First-principles data

Calculations on CaNiZnGe2 (space group I-4m2) with r²SCAN yield a ⟨ε_2^inter⟩ (800–2500 nm) of 19. Calculations on LaAu4InAl2 (space group R-3m) with r²SCAN yield a ⟨ε_2^inter⟩ (800–2500 nm) of 37.